Computed values

V3W5 (Im-3m, no. 229), uniaxially strained by +1.2% along [111] by PBEsol (remark: doubtful) → E_strain 1.741 meV/atom
Fe13Ge3 (Pm-3m, no. 221), uniaxially strained by -1.5% along [111] by HSE06 (remark: doubtful) → E_strain 2.405 meV/atom, stress along the uniaxial loading direction (positive for tension) -3.867 GPa
Ru4CoPtAl6 (P4/mmm, no. 123), +1% biaxial strain parallel to (001), zero out-of-plane strain by PET-OMat-S (machine-learned potential) → E_strain 3.436 meV/atom, mean biaxial stress (tension positive) 4.013 GPa
Pb3CdS2Se2 (R3m, no. 160), (11-20) biaxial strain, ε = -1.5% by PET-OMAD-S (machine-learned potential) → E_strain 2.708 meV/atom, mean biaxial stress (tension positive) -1.175 GPa
V3Ta5 (P4/mmm, no. 123), (001) biaxial strain, ε = -1% by PET-OMat-S (machine-learned potential) → E_strain 1.960 meV/atom, mean biaxial stress (tension positive) -1.910 GPa
AuPTe (Cm, no. 8), uniaxially strained by +1.2% along [010] by PET-OMat-S (machine-learned potential) (remark: doubtful: it relaxed to a cell whose proportions differ from the given one's by over 8%) → E_strain 1.342 meV/atom, stress along the uniaxial loading direction (positive for tension) 1.353 GPa
In3AlP2Sb2 (P3m1, no. 156), (10-10) biaxial strain, ε = -0.5% by PBEsol → E_strain 0.397 meV/atom, mean biaxial stress (tension positive) -0.478 GPa
Co2Pt3Ni2 (I4mm), +1.2% uniaxial strain along [110] by SevenNet-0 (machine-learned potential) → E_strain 0.617 meV/atom, stress along the uniaxial loading direction (positive for tension) 1.300 GPa